DFT results

formula; space group; method; average interband contribution to Im(ε) in the 800–2500 nm range
RuCoFeV; Pmmm, #47; r2SCAN; 38
Ba2SbAs2; P4/mbm; r2SCAN+rVV10; 21
Sc2Zn15In2; R-3m; r2SCAN; 46
BaRhPt; Imma; r2SCAN; 33
IrRu4Zr5; P4/mmm, #123; r2SCAN; 35
Sc8P3Se4S; R-3m, #166; r2SCAN; 7.6
Pd3Se8; R-3; r2SCAN; 21
ZrTaNi6; P-6m2; r2SCAN; 29
Sc6Bi3Sb2Te; C2/m; r2SCAN+rVV10; 10
Ta4Cr; I4/m; r2SCAN; 44
PtPd5Sc2; Pbam, #55; r2SCAN; 12
Ti2RhIr; Cmmm; r2SCAN; 20
ZnHf2P; P2_1/m, #11; r2SCAN; 24
In2Ba4P; I4/mmm, #139; r2SCAN; 14
Cu2Ir2La3Si4; Immm, #71; r2SCAN; 23
Al4Ga3AgSr2; P-4m2, #115; r2SCAN; 27